DFT results

formula & space group & theory & remark & result \\
\hline
Ca3Lu4O9 & R32 & DFT-r2SCAN & - & volume 14.4 Å³ per atom \\
Pm-3m LuMg(110) on Pnma Sr3GeO(100) & - & r²SCAN+rVV10 with HSE06 band edges & this method failed a lab check: a barrier's change between two metals on one substrate & electron barrier 0.822 eV; hole barrier -0.165 eV \\
rhombohedral RbPrSe2 (10-14)/rhombohedral RbLaS2 (10-14) stack & - & r²SCAN+rVV10 & - & work of separation 0.923 J/m²; shortest distance across 2.90 Å; interface dipole 0.337 eV \\
PtSSe on WS2 & - & HSE06 with r²SCAN's spin-orbit shift & - & calculated lower sheet's gap 2.04 eV; calculated upper sheet's gap 2.11 eV \\